DFT results

r2SCAN+U run on strontium chromium oxide (Sr₃CrO₅) (space group #140) finished: net magnetic moment = 0.00 μB per atom
r2SCAN+rVV10 run on CsFe2Se3 (space group Cmcm) finished: net magnetic moment = 0.00 μB per atom
r2SCAN+U+rVV10 run on MoOF3 (space group Cm) finished: net magnetic moment = 0.00 μB per atom
r2SCAN+rVV10 run on Fe2SeS (space group P4mm) finished: net magnetic moment = 0.00 μB per atom
r2SCAN meta-GGA run on lithium barium iron nitride (LiBa₂Fe₂N₃) (space group #15) finished: net magnetic moment = 0.00 μB per atom
r2SCAN+U run on rubidium iron fluoride (RbFeF₄) (space group #127) finished: net magnetic moment = 0.00 μB per atom
r2SCAN+rVV10 run on NpO₂F₂ (space group #166) finished: net magnetic moment = 0.00 μB per atom
r2SCAN meta-GGA run on RbPd2F5 (space group Imma) finished: net magnetic moment = 0.00 μB per atom